Computed values

Task: estimate the GGA-PBEsol result for Ti₃FeCoZn [I4/mmm] (remark: doubtful: the cell and its end members may not have kept one structure).
Answer: E_mix (ref. Ti₃Fe₂Zn and Ti₃Co₂Zn, both P4/mmm) 2.033 meV per atom